Calculated properties

aminated monoclinic HfO2(001), with 3.8 bridging NH2 and 3.8 bridging OH per nm², surface Hf atom (bonded to 5 O and N, and to As of the adsorbate; 1.3 Å below the adsorbate-free surface's top heavy atom) beside intact adsorbed AsH3, coverage 0.95 per nm² | HSE06 ΔSCF on r²SCAN+rVV10 geometries (remark: its lab check passed, but had no case like this; the surface is metastable, as it has a lower form; less sure for a transition metal in a compound) | Hf 4f7/2 core-level shift with respect to the substrate line -0.23 eV